1. zinc-blende beryllium sulfide: BLYP E_f -1.20 eV/atom; vs experiment: formation enthalpy = -56 kcal/mol (zincblende, 298.15 K, solution calorimetry)
2. 1T-chromium ditelluride (space group P3̄m1): revTPSS E_f -0.22 eV/atom